Calculated properties

When a N interstitial defect next to a Ge substitutional in diamond cubic silicon (charge 0, Cs symmetry, local vibrational mode: the 2nd highest of 3 found about its light atoms) is calculated with r2SCAN (remark: further local modes may be missing), the fractional contribution of the defect's nitrogen atom to the kinetic energy of the mode is 0.73, the fractional contribution to the mode kinetic energy from a Si neighbour 1.73 Å away from the N of the defect is 0.15, the fractional contribution to the mode kinetic energy from a Si neighbour 1.77 Å away from the N of the defect is 0.08, the fractional contribution to the mode kinetic energy from a Si neighbour 1.76 Å away from the N of the defect is 0.04 and the vibration angle of the defect's N atom from a ⟨111⟩ direction is 14 deg.